HSE06 gives Ge3Si in P21/m a calculated band gap of 0.56 eV.

OFR2 gives Cu2Hf2Pd in P4/mbm (remark: doubtful: it includes the strain energy of another functional's geometry) a formation energy of -0.33 eV/atom.

PET-MAD-S 1.6 (machine-learned potential) predicts that CuMg4Rh in I422 has a lowest optical phonon at the zone centre (negative if imaginary) of 107.8 cm⁻¹.

PBEsol predicts that Ag2Zn3Ga2 in C2/m (remark: doubtful: it relaxed to a cell whose proportions differ from the given one's by over 8%) has a lowest optical phonon at the zone centre (negative if imaginary) of 75.61 cm⁻¹.